compound	symmetry	theory	total magnetic moment per atom [μB per atom]
Y12Fe6Pb	Im-3	DFT (PBE)	0.31